First-principles data

When GdO2H2I [P21/m] is calculated with r2SCAN+rVV10, the zz component of the Gd electric-field-gradient tensor in its principal axis system is 16.5 ×10²¹ V/m², the quadrupole asymmetry parameter for gadolinium is 0.30, the Gd quadrupolar coupling constant C_Q (absolute value) is 508 MHz, the highest Gd NQR frequency is 258 MHz, the zz component of the I electric-field-gradient tensor in its principal axis system is 16.7 ×10²¹ V/m² and the quadrupole asymmetry parameter for iodine is 0.48.

When C15H10ClN3O5 [P-1] is calculated with r2SCAN+rVV10, the zz component of the Cl electric-field-gradient tensor in its principal axis system is 35.1 ×10²¹ V/m², the quadrupole asymmetry parameter for chlorine is 0.17, the Cl quadrupolar coupling constant C_Q (absolute value) is 69.4 MHz and the highest Cl NQR frequency is 34.9 MHz.

We ran r2SCAN meta-GGA on Y2RhPd [P4/mmm] and found that its zz component of the Y electric-field-gradient tensor in its principal axis system is -0.64 ×10²¹ V/m², its quadrupole asymmetry parameter for yttrium is 0.00, its zz component of the Rh electric-field-gradient tensor in its principal axis system is 1.13 ×10²¹ V/m², its quadrupole asymmetry parameter for rhodium is 0.00, its zz component of the Pd electric-field-gradient tensor in its principal axis system is -0.74 ×10²¹ V/m² and its quadrupole asymmetry parameter for palladium is 0.00.

When ilmenite-type TiSnO3 [R-3] is calculated with r2SCAN+rVV10, the zz component of the O electric-field-gradient tensor in its principal axis system is 5.05 ×10²¹ V/m², the quadrupole asymmetry parameter for oxygen is 0.30, the O quadrupolar coupling constant C_Q (absolute value) is 3.13 MHz and the highest O NQR frequency is 0.922 MHz.

We ran r2SCAN+rVV10 on SnCs2IBrCl2 [I4mm] and found that its zz component of the Br electric-field-gradient tensor in its principal axis system is 13.7 ×10²¹ V/m², its quadrupole asymmetry parameter for bromine is 0.00, its Br quadrupolar coupling constant C_Q (absolute value) is 102 MHz, its highest Br NQR frequency is 51.0 MHz, its zz component of the Cl electric-field-gradient tensor in its principal axis system is 9.80 ×10²¹ V/m² and its quadrupole asymmetry parameter for chlorine is 0.16.

When CuK2P3S9 [P21/c] is calculated with r2SCAN+rVV10, the zz component of the Cu electric-field-gradient tensor in its principal axis system is 3.40 ×10²¹ V/m², the quadrupole asymmetry parameter for copper is 0.60, the Cu quadrupolar coupling constant C_Q (absolute value) is 18.1 MHz and the highest Cu NQR frequency is 9.59 MHz.

When BaTlLiBr4 [P21/m] is calculated with r2SCAN+rVV10, the zz component of the Li electric-field-gradient tensor in its principal axis system is -0.039 ×10²¹ V/m², the quadrupole asymmetry parameter for lithium is 0.58, the Li quadrupolar coupling constant C_Q (absolute value) is 0.038 MHz, the highest Li NQR frequency is 0.020 MHz, the zz component of the Tl electric-field-gradient tensor in its principal axis system is -4.89 ×10²¹ V/m² and the quadrupole asymmetry parameter for thallium is 0.91.

When KMnMo2O8 [P-1] is calculated with r2SCAN+U, the zz component of the K electric-field-gradient tensor in its principal axis system is -2.27 ×10²¹ V/m², the quadrupole asymmetry parameter for potassium is 0.33, the K quadrupolar coupling constant C_Q (absolute value) is 3.31 MHz, the highest K NQR frequency is 1.68 MHz, the zz component of the Mn electric-field-gradient tensor in its principal axis system is -2.62 ×10²¹ V/m² and the quadrupole asymmetry parameter for manganese is 0.10.

We ran r2SCAN+rVV10 on CdAg2P2S6 [C2/c] and found that its zz component of the Ag electric-field-gradient tensor in its principal axis system is 13.5 ×10²¹ V/m², its quadrupole asymmetry parameter for silver is 0.02, its zz component of the Cd electric-field-gradient tensor in its principal axis system is 4.13 ×10²¹ V/m², its quadrupole asymmetry parameter for cadmium is 0.65, its zz component of the P electric-field-gradient tensor in its principal axis system is -0.68 ×10²¹ V/m² and its quadrupole asymmetry parameter for phosphorus is 0.20.

When AgLaCaS3 [Cmcm] is calculated with r2SCAN meta-GGA, the zz component of the La electric-field-gradient tensor in its principal axis system is 6.77 ×10²¹ V/m², the quadrupole asymmetry parameter for lanthanum is 0.17, the La quadrupolar coupling constant C_Q (absolute value) is 33.7 MHz and the highest La NQR frequency is 7.21 MHz.

When La2MnNi9 [P4/mmm] is calculated with r2SCAN meta-GGA, the zz component of the La electric-field-gradient tensor in its principal axis system is -5.12 ×10²¹ V/m², the quadrupole asymmetry parameter for lanthanum is 0.00, the La quadrupolar coupling constant C_Q (absolute value) is 25.5 MHz, the highest La NQR frequency is 5.46 MHz, the zz component of the Mn electric-field-gradient tensor in its principal axis system is -0.47 ×10²¹ V/m² and the quadrupole asymmetry parameter for manganese is 0.00.

We ran r2SCAN meta-GGA on Rh2CaAs2 [P4/nmm] and found that its zz component of the Ca electric-field-gradient tensor in its principal axis system is 0.56 ×10²¹ V/m², its quadrupole asymmetry parameter for calcium is 0.00, its Ca quadrupolar coupling constant C_Q (absolute value) is 0.549 MHz and its highest Ca NQR frequency is 0.118 MHz.

We ran r2SCAN meta-GGA on RbK2AmV2O8 [P-3m1] and found that its zz component of the Rb electric-field-gradient tensor in its principal axis system is -2.65 ×10²¹ V/m², its quadrupole asymmetry parameter for rubidium is 0.00, its Rb quadrupolar coupling constant C_Q (absolute value) is 8.57 MHz, its highest Rb NQR frequency is 4.28 MHz, its zz component of the K electric-field-gradient tensor in its principal axis system is -1.00 ×10²¹ V/m² and its quadrupole asymmetry parameter for potassium is 0.00.

When YSc3Zr2N6 [C2/m] is calculated with r2SCAN meta-GGA, the zz component of the Y electric-field-gradient tensor in its principal axis system is -2.03 ×10²¹ V/m², the quadrupole asymmetry parameter for yttrium is 0.14, the zz component of the Zr electric-field-gradient tensor in its principal axis system is -1.25 ×10²¹ V/m², the quadrupole asymmetry parameter for zirconium is 0.02, the Zr quadrupolar coupling constant C_Q (absolute value) is 5.31 MHz and the highest Zr NQR frequency is 1.59 MHz.

We ran r2SCAN meta-GGA on BaFeRhAs2 [I-4m2] and found that its zz component of the Ba electric-field-gradient tensor in its principal axis system is -6.88 ×10²¹ V/m², its quadrupole asymmetry parameter for barium is 0.01, its Ba quadrupolar coupling constant C_Q (absolute value) is 39.3 MHz, its highest Ba NQR frequency is 19.6 MHz, its zz component of the Fe electric-field-gradient tensor in its principal axis system is 1.60 ×10²¹ V/m² and its quadrupole asymmetry parameter for iron is 0.82.

When La2Pt4GaGe3 [P-4m2] is calculated with r2SCAN meta-GGA, the zz component of the La electric-field-gradient tensor in its principal axis system is 3.70 ×10²¹ V/m², the quadrupole asymmetry parameter for lanthanum is 0.58, the La quadrupolar coupling constant C_Q (absolute value) is 18.4 MHz, the highest La NQR frequency is 3.81 MHz, the zz component of the Ga electric-field-gradient tensor in its principal axis system is -4.62 ×10²¹ V/m² and the quadrupole asymmetry parameter for gallium is 0.00.

We ran r2SCAN meta-GGA on MnAmOTe2 [C2/m] and found that its zz component of the O electric-field-gradient tensor in its principal axis system is 3.12 ×10²¹ V/m², its quadrupole asymmetry parameter for oxygen is 0.14, its O quadrupolar coupling constant C_Q (absolute value) is 1.93 MHz and its highest O NQR frequency is 0.577 MHz.

We ran r2SCAN+rVV10 on TiLiKI6 [P312] and found that its zz component of the K electric-field-gradient tensor in its principal axis system is -0.44 ×10²¹ V/m², its quadrupole asymmetry parameter for potassium is 0.00, its K quadrupolar coupling constant C_Q (absolute value) is 0.642 MHz, its highest K NQR frequency is 0.321 MHz, its zz component of the Li electric-field-gradient tensor in its principal axis system is 0.00 ×10²¹ V/m² and its zz component of the Ti electric-field-gradient tensor in its principal axis system is -0.23 ×10²¹ V/m².

We ran r2SCAN+rVV10 on PbCeAg2Br8 [P-1] and found that its zz component of the Ag electric-field-gradient tensor in its principal axis system is -8.37 ×10²¹ V/m², its quadrupole asymmetry parameter for silver is 0.29, its zz component of the Pb electric-field-gradient tensor in its principal axis system is -17.4 ×10²¹ V/m² and its quadrupole asymmetry parameter for lead is 0.70.

When PbAgF6 [P-1] is calculated with r2SCAN meta-GGA, the zz component of the Ag electric-field-gradient tensor in its principal axis system is -21.7 ×10²¹ V/m², the quadrupole asymmetry parameter for silver is 0.05, the zz component of the Pb electric-field-gradient tensor in its principal axis system is -22.7 ×10²¹ V/m² and the quadrupole asymmetry parameter for lead is 0.11.

When La3Fe7Al2 [R-3m] is calculated with r2SCAN meta-GGA, the zz component of the Al electric-field-gradient tensor in its principal axis system is -2.16 ×10²¹ V/m², the quadrupole asymmetry parameter for aluminum is 0.00, the Al quadrupolar coupling constant C_Q (absolute value) is 7.66 MHz and the highest Al NQR frequency is 2.30 MHz.

We ran r2SCAN meta-GGA on Sc3ZnO [C2/m] and found that its zz component of the O electric-field-gradient tensor in its principal axis system is 3.56 ×10²¹ V/m², its quadrupole asymmetry parameter for oxygen is 0.23, its O quadrupolar coupling constant C_Q (absolute value) is 2.21 MHz and its highest O NQR frequency is 0.655 MHz.

We ran r2SCAN meta-GGA on InRh5Ca2Si2 [P4/mbm] and found that its zz component of the Ca electric-field-gradient tensor in its principal axis system is 2.64 ×10²¹ V/m², its quadrupole asymmetry parameter for calcium is 0.87, its Ca quadrupolar coupling constant C_Q (absolute value) is 2.60 MHz, its highest Ca NQR frequency is 0.512 MHz, its zz component of the In electric-field-gradient tensor in its principal axis system is 8.29 ×10²¹ V/m² and its quadrupole asymmetry parameter for indium is 0.00.

We ran r2SCAN+U on CrFrF4 [P-62m] and found that its zz component of the Fr electric-field-gradient tensor in its principal axis system is -9.89 ×10²¹ V/m², its quadrupole asymmetry parameter for francium is 0.35, its zz component of the Cr electric-field-gradient tensor in its principal axis system is 4.11 ×10²¹ V/m², its quadrupole asymmetry parameter for chromium is 0.01, its Cr quadrupolar coupling constant C_Q (absolute value) is 14.9 MHz and its highest Cr NQR frequency is 7.45 MHz.